DFT results

- ScAl (Pm$\bar{3}$m), aluminum antisite on the scandium site (Al$_\text{Sc}$): RPBE + defect scattering theory (remark: not checked against measurements; may not be converged with the cell's size) residual resistivity increase per at.% of defects, dilute limit 7.73 μΩ cm per at.%
- niobium trialuminide (I4/mmm), copper substituting for aluminum (Cu$_\text{Al}$), 2b sublattice of Al, Strukturbericht D0_22: PBEsol + defect scattering theory (remark: not checked against measurements; only the initial slope, as a whole at.% may add far less; may not be converged with the cell's size) direction-averaged residual resistivity per atomic percent in the dilute limit 78.0 μΩ cm per at.%
- elemental tantalum (Im$\bar{3}$m), substitutional indium dopant (In$_\text{Ta}$): r2SCAN + defect scattering theory residual resistivity increase per at.% of defects, dilute limit 6.29 μΩ cm per at.%
- nickel monoaluminide (Pm$\bar{3}$m), niobium substituting for aluminum (Nb$_\text{Al}$): RPBE + defect scattering theory (remark: not checked against measurements) residual resistivity increase per at.% of defects, dilute limit 11.1 μΩ cm per at.%